First-principles data

According to r2SCAN+rVV10, one Xe atom in densified amorphous SiO2 (at one cell's bottleneck, in a ring of 9 Si and 9 O atoms, centred 1.83 Å from the nearest atom of the undisturbed glass, closest contact Xe to O 2.68 Å) (remark: not checked against measurements; the glass is a bond-switching model) has an activation energy of permeability (peak of the lowest-barrier path across the glass, gas-phase reference) of 5.51 eV, an E_a for diffusion (highest transition state on the easiest route through the glass vs. the most stable site) of 4.36 eV and a zero-point energy (ZPE) correction to the energy barrier for permeation of 0.02 eV.